MgAl₂SeSTe₂ in P1 was studied in MACE-MPA-0 (machine-learned potential), where its formation energy equals -0.82 eV atom⁻¹.
Within N12, RbCsZnO₂ in I4mm is found to have a cell volume per atom of 25.3 Å³ per atom.
Li₂GaF₅ in P4/mmm was studied in r²SCAN+SOC, where its cell volume per atom equals 13.5 Å³ per atom.
Within DFT-PBEsol, InAlP₂ in P3m1 is found to have a cell volume per atom of 22.8 Å³ per atom.